With RPBE on r2SCAN geometries, we obtain for Cr incorporated on the Nb sublattice (CrNb) in NbSi$_{2}$ (P6$_{2}$22, No. 180) (remark: not checked against measurements) a heat of solution of chromium (references: bulk Cr and bulk Nb) of 1.27 eV.